fluorite-type copper dialuminide by DFT (LDA) → electronic density of states near the Fermi level (within about 0.4 eV) 0.276 states/eV per atom
RuAl2 in Pnma by DFT (LDA) → electronic density of states near the Fermi level (within about 0.4 eV) 0.390 states/eV per atom
La2CoNi in P-6m2, 4 + 4 superlattice by MVS → electronic density of states near the Fermi level (within about 0.4 eV) 0.863 states/eV per atom, spin polarization near E_F -4.55 %, maximum local spin moment 1.072 Bohr magnetons
tetragonal Pd₂Al in I4/mcm, no. 140 by DFT (LDA) → electronic density of states near the Fermi level (within about 0.4 eV) 0.373 states/eV per atom
tetragonal UBiTe in P4/nmm, no. 129 by hybrid DFT (HSE06) → electronic density of states near the Fermi level (within about 0.4 eV) 0.420 states/eV per atom, spin polarization near E_F 63.69 %, maximum local spin moment 2.711 Bohr magnetons
tetragonal Zr₂Rh in I4/mmm, no. 139 by DFT (r2SCAN) → electronic density of states near the Fermi level (within about 0.4 eV) 0.756 states/eV per atom
orthorhombic Au₂Zn₃Cu₃ in Pmmn, no. 59, SL with (m, n) = (2, 2) by DFT-PBEsol → electronic density of states near the Fermi level (within about 0.4 eV) 0.289 states/eV per atom
BaLa2Fe in R3m by HISS → electronic density of states near the Fermi level (within about 0.4 eV) 0.857 states/eV per atom
V2Ru4ZnSi in P4/nmm, 2 + 2 superlattice by TM → electronic density of states near the Fermi level (within about 0.4 eV) 0.290 states/eV per atom
tetragonal V₅Pd in P4/mmm, no. 123 by OFR2 → electronic density of states near the Fermi level (within about 0.4 eV) 1.177 states/eV per atom
hexagonal Hf₄AgHgN₂ in P6̄m2, no. 187, SL with (m, n) = (1, 1) by hybrid DFT (HSE06) → electronic density of states near the Fermi level (within about 0.4 eV) 0.309 states/eV per atom, highest Γ-point phonon frequency of the simulation cell 539.6 cm-1
MgMnSe2 in P4/nmm, 4 + 4 superlattice by DFT-PBEsol (remark: not the ground state) → electronic density of states near the Fermi level (within about 0.4 eV) 0.284 states/eV per atom, spin polarization near E_F -5.01 %, maximum local spin moment 4.253 Bohr magnetons